Computed values

r2SCAN gives Mo2Co3Ag2 (space group R3m) a magnetic moment per atom of 0.73 μB per atom. LAK gives LiMgPtSb (space group F-43m) a cell volume per atom of 17.3 Å³/atom. HSE06 gives ReMoP2 (space group P63/mmc) a K0 of 265 GPa. HSE06@PBE gives an ultrathin sheet of InTe (keeping the InSe lattice) a conduction band minimum below the vacuum level of 3.44 eV.